Task: estimate the r2SCAN+rVV10 result for the band of the O-H stretch of hydrogen-bonded OH bonded to Si (one mode per cell) at the reacting site before the step O-H* + O-HfBr3* → (O)2HfBr2* + HBr (earlier: HfBr4 binds at O-H and loses Br as HBr) on amorphous SiO2 with 4.1 OH per nm² (1.5 nm² cell) (remark: such values missed their lab check in r2SCAN+rVV10; one small patch, and a learned potential made the glass; rough for a hydrogen-bonded group).
Answer: anharmonicity-corrected wavenumber (Morse model) 3281 1/cm

Task: estimate the r2SCAN+rVV10 result for the band of the antisymmetric N-H stretch of weakly hydrogen-bonded NH2 bonded to Si (3 modes per cell) at the reacting site before the step N-H* + Mo(NtBu)2(NMe2)2 → N-Mo(NtBu)2(NMe2)* + HNMe2 on NH2/NH-terminated β-Si3N4(0001) (6.0 NH2 nm⁻², 6.0 NH nm⁻²) (cell area 1.5 nm²) (remark: such values missed their lab check in r2SCAN+rVV10; rough for a hydrogen-bonded group).
Answer: anharmonicity-corrected wavenumber (Morse model) 3441 1/cm

Q: What does r2SCAN+rVV10 give for the band of the O-H stretch of hydrogen-bonded OH bonded to Ga and In (the higher in wavenumber of 2 such; one mode per cell) at the reacting site after the step O-H* + MoO2Cl2 → O-MoO2Cl* + HCl on amorphous InGaZnO4 surface with 6.9 OH groups per nm² (cell area 1.2 nm²) (remark: such values missed their lab check in r2SCAN+rVV10; one small patch, and a learned potential made the glass; the product may have lower forms; rough for a hydrogen-bonded group)?
A: The anharmonicity-corrected wavenumber (Morse model) is 3159 1/cm.